Simulation summary

With PBEsol ΔSCF on HSE06 geometries, we obtain for an N atom (bonded to 4 Ga at 1.92 to 2.00 Å; 2.0 Å from the defect's centre; 1.5 Å into the GaN from the interface at the Ga face (0001) of GaN) at a Ga dangling bond (backed by three N) (charge 0; spin moment 1 μB; 0.8 Å into the GaN from the interface at the Ga face (0001) of GaN) in a stack of GaN(0001)–Al<sub>2</sub>SiO<sub>5</sub> interface structure (remark: atoms' shifts narrowly missed their lab check; one small model of the interface) an initial-state component of the N 1s CLS vs. the same atom in the defect-free cell of 0.18 eV and a final-state relaxation contribution to the N 1s BE shift vs. the same atom with no defect of -0.16 eV.

With r2SCAN ΔSCF on r2SCAN+rVV10 geometries, we obtain for an N atom (bonded to 2 C and Hf, and to Ta of the surface; N-C 1.47 to 1.49 Å, N-Hf 2.28 Å, N-surface Ta 2.32 Å; one of 2 alike) of intact adsorbed Hf(NEtMe)4 on clean, distorted cubic TaN(100) surface (adsorption density 0.65 nm⁻²) (remark: its lab check passed, but had no case like this; the thin slab distorts; the surface is metastable, as it has a lower form; the slab is probably too thin, so it may be 0.4 eV off) a N 1s initial-state shift vs. the substrate line of -0.41 eV.

With r2SCAN ΔSCF on r2SCAN+rVV10 geometries, we obtain for an N atom (in N2, which has no bond to the surface; bonded to N; one of 2 alike) of reacted N2O (split into N2 (with no bond to the surface) and O (on Si)) on dimerized (100) surface of Si<sub>0.5</sub>Ge<sub>0.5</sub> with (2×1) periodicity and one chlorine atom adsorbed on each dimer atom (adsorption density 0.82 nm⁻²) (remark: not checked against measurements; one random arrangement of the alloy; other products may be lower) a nitrogen 1s binding energy shift excluding final-state relaxation (measured from N bonded to one neighbouring N in N<sub>2</sub>O vapour) of 0.24 eV.

Calculations on an N atom (in C3H8N; bonded to 2 C, and to Ti of the surface) of the adsorbed product of the step Zr(NEtMe)4 → Zr(NEtMe)3* + NEtMe* on bare TiN(100) surface (adsorption density 0.86 nm⁻²) with r2SCAN ΔSCF on r2SCAN+rVV10 geometries (remark: not checked against measurements; the product may have lower forms) yield an initial-state part of the N 1s shift (relative to N bonded to 2 C and Zr in gaseous Zr(NEtMe)4, after adding the adsorbate-free surface's work function) of -0.09 eV.